Simulation summary

amorphous InGaZnO_x (In/Ga/Zn molar ratio 1/2/1), O atom (bonded to 2 Ga and 1 Zn; to 1 In, 2 Ga and 1 Zn without the defect; 2.02 Å from the defect) at interstitial H (charge -1; as a hydroxyl; nearest metals Ga at 2.4 Å, Zn at 2.5 Å, Zn at 2.5 Å, In at 2.6 Å and Ga at 2.8 Å) / r²SCAN (remark: not checked against measurements; a learned potential made the glass; metals trap two of the electrons, and in HSE06 such forms are almost never as stable as charge +1; without the cell's charged background, about 0.2 eV higher per unit of positive charge; with the core hole its sign may differ) / initial-state O 1s core-level binding energy shift relative to the O average in the defect-free film 0.21 eV / initial-state ΔBE(O 1s) vs. the same atom without the defect -0.21 eV
the gas-phase dissociation GeH3(OSiMe3) → GeH3 + OSiMe3 / B2GP-PLYP-D3(BJ)//ωB97X-D3(BJ) (remark: not checked against measurements) / D_0 4.55 eV
Bi cluster with 2 atoms on Ta(110), most favorable adsorption geometry found, cluster unreacted with the surface / RPBE (remark: the same calculation in r2SCAN+rVV10 missed its lab check) / per-atom dissociation energy of the supported cluster into isolated adatoms 0.02 eV / dissociation energy for loss of one atom as an isolated adatom 0.03 eV / per-atom atomisation energy of the adsorbed cluster into gas-phase atoms, leaving the clean slab 3.63 eV
a 6-layer stack of WSe2 in AbA BcB AbA BcB AbA BcB stacking, sites lettered from the bottom, anions in capitals / optB86b-vdW (remark: not checked against measurements) / ΔV (electrostatic potential averaged over atomic sites, layer 2 − layer 1, counted from the bottom) -39.5 mV / ΔV (electrostatic potential averaged over atomic sites, layer 3 − layer 2, counted from the bottom) 48.2 mV / ΔV (electrostatic potential averaged over atomic sites, layer 4 − layer 3, counted from the bottom) -48.0 mV / ΔV (electrostatic potential averaged over atomic sites, layer 5 − layer 4, counted from the bottom) 48.0 mV / ΔV (electrostatic potential averaged over atomic sites, layer 6 − layer 5, counted from the bottom) -57.6 mV
wurtzite Al0.75Sc0.25N doped with 8.33% Ga on the cation sites, (0001) epitaxial film, biaxial strain of 0%, alloy modelled by one Al32Sc12Ga4N48 SQS, spatially uniform P reversal passing through hexagonal BN-like layers / r2SCAN+rVV10 (remark: not checked against measurements) / ferroelectric switching barrier 307.5 meV per formula unit / reaction energy of polarization switching, E_final − E_initial, without dopant rearrangement 5.3 meV per formula unit
NH2/NH-terminated amorphous Si3N4 (4.3 NH2/nm², 4.3 NH/nm²), reaction [C4H11N]* + MoCl5 → [C4H11N]·MoCl5 at a full inhibitor layer of butylamine (bound by BuNH2 → C4H11N*; 1.7 per nm²), 1.16 nm² of surface per supercell / HSE06-D3(BJ)//r2SCAN+rVV10 (remark: not checked against measurements; its edge-sharing tetrahedra may be unusually reactive; one patch of a glass that a learned potential made; the slab has a lower form) / energy of the separated products relative to the separated reactants -0.50 eV
Mo (No. 229), freestanding (100) thin film (t = 0.95 nm), 6-atomic-layer-thick film / PBEsol on rescaled r2SCAN geometries / electronic density of states at the Fermi energy, N(E_F) 0.867 states/(eV atom)
hexagonal La2O3 (No. 164), Zn at the La position (Zn_La), overall spin moment 0 μB when the defect charge is -1, 1 μB when it is -2 / HISS (remark: one charge is never the lowest (negative U); one vibration describes it poorly; from an extrapolated curve; such barriers missed their lab check, and real ones can be far lower) / classical e⁻ capture barrier (CCD curve crossing, q_initial = -1) 0.31 eV / electron capture barrier from Marcus theory (initial charge state -1) 0.27 eV